First-principles data

When the (100) surface of HfCoGe (Pnma) (ending in 2 Hf over Co) is calculated with r2SCAN, the E_vac − EF is 3.49 eV.
We ran HSE06 on lithium on the cadmium site in monoclinic SnCdCu2Se2S2 (No. 5) and found that its (0/1−) level relative to the valence band maximum is 0.04 eV and its (0/1−) level's depth below the conduction band minimum is 0.81 eV.
When Sn on In's site next to Ti on In's site in bixbyite In2O3 (Ia-3) is calculated with HSE06, the pair binding energy ((Sn_In–Ti_In)²⁺ formed from Sn_In¹⁺ + Ti_In¹⁺, > 0 is attractive) is -0.34 eV.
When nitrogen on the arsenic site in triclinic FeSi4As4 (No. 1) (1a (0.76, 0.66, 0.57)) is calculated with r²SCAN with HSE06 band edges (remark: further charges may be stable), the spectral width of the emission at T = 300 K (h⁺ capture, initial q = -2) is 0.36 eV.
We ran r²SCAN with HSE06 band edges on chlorine on the oxygen site in monoclinic Sr2TiO9P2 (No. 9) (4a site (0.0, 0.21, 0.0), most favorable growth conditions for the defect) (remark: further charges may be stable) and found that its defect formation energy ΔHD,q (q = +1, EF = EV) is -1.71 eV and its defect formation energy ΔHD,q (q = 0, EF = EV) is 1.78 eV.
We ran r²SCAN+rVV10 on a (10-11)-oriented rhombohedral Sn3CrSe6 surface (No. 146) (top layer half a layer of Se, then Sn) and found that its average surface energy is 0.45 J m⁻² and its average of the principal surface stresses (mean of both faces, tension positive) is 0.6 N/m.
We ran r2SCAN on the (2-1-11) surface of Ti6O (P-31m) (ending in 3 Ti over O) and found that its vertical relaxation of surface titanium (negative towards the centre of the slab) is -0.10 angstrom.
When C on O's site in YOF (P21/c) is calculated with r²SCAN with HSE06 band edges (remark: further charges may be stable), the (4+/2+) level relative to the valence band maximum is 2.35 eV, the (4+/2+) level's depth below the conduction band minimum is 4.31 eV, the (2+/1+) level relative to the valence band maximum is 2.78 eV, the (2+/1+) level's depth below the conduction band minimum is 3.88 eV, the (1+/0) level relative to the valence band maximum is 3.06 eV and the (1+/0) level's depth below the conduction band minimum is 3.60 eV.
When fluorine on the sulfur site in beta-mercury sulfide (defect formation energy minimized over growth conditions) is calculated with r²SCAN+rVV10 with HSE06 band edges, the defect formation energy ΔHD,q (q = +1, EF = EV) is 0.10 eV and the defect formation energy ΔHD,q (q = 0, EF = EV) is 0.49 eV.
When orthorhombic dicalcium stannide is calculated with r²SCAN with HSE06 band edges, the Fermi-level limit for hole doping measured upward from the top of the valence band is -0.89 eV and the n-type doping limit below the CBM is -0.68 eV.
When the (110) surface of Ni2MnAl (Fm-3m) (ending in Ni2MnAl over Ni2MnAl) is calculated with r2SCAN, the E_vac − EF is 4.71 eV.
We ran RPA+ on HSE06's orbitals on interstitial zirconium (Zr_i) diffusion in wurtzite gallium nitride (q=+4) (remark: In r2SCAN a form with the displaced host atom further from the guest, or the host further rearranged, lies up to 0.2 eV below the lowest compact form; this method missed its lab check) and found that its migration energy barrier Em within the (0 0 1) plane is 1.54 eV.